An N atom (in H3N2; bonded to 2 H and N; accepting an H bond from O, donating an H bond to O) of the adsorbed product of the step OH* + N2H4 → NHNH2* + H2O on hydroxylated rutile SnO2(110) with 4.7 terminal and 4.7 bridging OH per nm² (adsorbed at a surface density of 0.78 × 10¹⁴ per cm²) was studied in PBEsol ΔSCF on r2SCAN+rVV10 geometries (remark: its lab check passed, but had no case like this; the product may have lower forms), where its N 1s binding energy (referenced to the vacuum level of the adsorbate-free surface, calibrated to one measured line) equals 405.65 eV.
Within r2SCAN ΔSCF on r2SCAN+rVV10 geometries, a surface N atom (bonded to 2 Si, and to C of the adsorbate; 0.3 Å below the adsorbate-free surface's top heavy atom) beside reacted Pt(MeCp)Me3 (split into C9H15Pt (on N and Si) and H (on N)) on bare (0001) face of beta-Si3N4 (adsorbed at a surface density of 0.67 × 10¹⁴ per cm²) (remark: its lab check passed, but had no case like this; the surface is metastable, as it has a lower form; other products may be lower) is found to have a N 1s binding energy (referenced to the vacuum level of the adsorbate-free surface, calibrated to one measured line) of 403.25 eV, a N 1s binding energy shift relative to the substrate peak of 0.61 eV, an initial-state contribution to the N 1s core-level shift relative to the substrate peak of 0.49 eV and a final-state relaxation term in BE(N 1s) − BE(substrate N 1s) of 0.12 eV.
An N atom (bonded to 3 Ti at 2.13 to 2.16 Å and 2 Zr at 2.17 to 2.28 Å; 2.9 Å from the defect's centre; 1.3 Å outside the electrode's outer plane that the polarization points towards) at F on O's site (1.1 Å outside the electrode's outer plane that the polarization points towards) in a stack of orthorhombic Hf0.5Zr0.5O2 between TiN(111) electrodes was studied in LAK ΔSCF on r2SCAN geometries (remark: atoms' shifts narrowly missed their lab check; one small model of the interface; includes a wider rearrangement of the stack; atoms move off their sites; the stack's own moments are left out), where its N 1s XPS peak position in binding energy (E_F = 0, calibrated to one measured peak) equals 396.74 eV and its N 1s core-electron binding energy (CEBE) minus its mean inside the electrode without the defect equals -0.25 eV.
An N atom (bonded to 2 N) of intact adsorbed benzotriazole on bare Ge(100) p(2×2) surface with tilted dimers (adsorbed at a surface density of 0.78 × 10¹⁴ per cm²) was studied in r2SCAN ΔSCF on r2SCAN+rVV10 geometries (remark: its lab check passed, but had no case like this; less sure, as electrons probably drifted into a level that the hole pulls down), where its N 1s binding energy (referenced to the vacuum level of the adsorbate-free surface, calibrated to one measured line) equals 405.17 eV.